DFT results

hydroxylated (101) face of α-cristobalite SiO2 with 4.9 OH nm⁻² present as single silanols, band of the Si-O stretch of OH bonded to Si (the higher in wavenumber of 2 such; one mode per cell) at the reacting site after the step O-SiMe3* + SiH(NMe2)3 → O-SiH(NMe2)2* + SiMe3(NMe2) (earlier: SiMe3(NMe2) binds at O-H and loses NMe2 as HNMe2), 1.6 nm² supercell by rev-vdW-DF2 (remark: such values missed their lab check in r2SCAN+rVV10; the product may have lower forms) => ω_harm 941 cm^-1